Measurements on bulk BaSi2 (orthorhombic) find a band gap of 1.3 eV (polycrystal, resistivity vs temperature). When a (001)-oriented surface of SrSi2-type BaSi₂ (15.0 Å thick film) is calculated with sX-LDA, the calculated VBM–CBM gap is 0.0 eV. We ran HSE06 on W4Se2STe5 in Cm and found that its calculated VBM–CBM gap is 1.1 eV.